When rhombohedral La2MgNi16 (No. 160) is calculated with DFT (r2SCAN), the log moment slope with log volume is 1.46 and the hydrostatic bulk modulus is 150 GPa. When orthorhombic LuCoSn (No. 62) is calculated with DFT (r2SCAN), the log moment slope with log volume is 1.63 and the hydrostatic bulk modulus is 79.7 GPa.